Simulation summary

HfLiRbTeO6 [No. 146] by r²SCAN+rVV10 => density 6.49 g/cm³, energy above competing phases 103 meV/atom, cohesive energy 5.11 eV/atom